Computed values

Q: What does DFT (r2SCAN) give for intermetallic Ir$_6$BeGa$_4$Al (space group C2/m)?
A: The net magnetic moment μ is 0.0 μB per atom.

Q: What does r2SCAN+rVV10 give for InZn$_2$AsTe$_2$ (space group Imm2)?
A: The net magnetic moment μ is 0.0 μB per atom.

Task: estimate the DFT (r2SCAN) result for indium thorium nitride (InTh$_2$N$_3$) (space group P3m1).
Answer: net magnetic moment μ 0.0 μB per atom

Q: What does r2SCAN+rVV10 give for NaKSi$_{10}$O$_{21}$ (space group P2/c)?
A: The net magnetic moment μ is 0.0 μB per atom.

Q: What does DFT (r2SCAN) give for thallium palladium selenide (TlPdSe$_2$) (space group Cmcm)?
A: The net magnetic moment μ is 0.0 μB per atom.

Q: What does HSEsol give for In$_3$SbO$_7$ (space group P$\bar{1}$)?
A: The net magnetic moment μ is 0.0 μB per atom.

Task: estimate the DFT (r2SCAN) result for ordered Hg$_{0.75}$Zn$_{0.25}$S (space group Cmcm).
Answer: net magnetic moment μ 0.0 μB per atom

Q: What does r2SCAN+rVV10 give for MoTeF12 (space group P21/m)?
A: The net magnetic moment μ is 0.0 μB per atom.

Q: What does r2SCAN+rVV10 give for silver beryllium tin telluride (Ag$_2$BeSnTe$_4$) (space group I$\bar{4}$2m)?
A: The net magnetic moment μ is 0.0 μB per atom.

Q: What does vdW-DF-cx give for Hf2Bi2N (space group R-3m)?
A: The net magnetic moment μ is 0.0 μB per atom.

Task: estimate the r2SCAN+D3 result for KNaH$_4$N$_6$O$_{18}$ (space group P1).
Answer: net magnetic moment μ 0.0 μB per atom

Task: estimate the DFT (r2SCAN) result for intermetallic ScNi (space group Pm$\bar{3}$m).
Answer: net magnetic moment μ 0.0 μB per atom

Q: What does r2SCAN+rVV10 give for nickel bismuth sulfide (Ni$_{26}$Bi$_{15}$S$_{16}$) (space group Pm) (remark: the magnetic order is undecided)?
A: The net magnetic moment μ is 0.0 μB per atom.

Task: estimate the r2SCAN+rVV10 result for bismuth selenide (Bi$_2$Se$_3$) (space group Pmmn) (remark: the magnetic order is undecided).
Answer: net magnetic moment μ 0.0 μB per atom

Task: estimate the r2SCAN+U+rVV10 result for NiSe$_2$O$_7$ (space group P$\bar{1}$).
Answer: net magnetic moment μ 0.0 μB per atom

Task: estimate the rev-vdW-DF2 result for cobalt copper gallium germanide (Co$_4$CuGa$_9$Ge$_2$) (space group P2).
Answer: net magnetic moment μ 0.0 μB per atom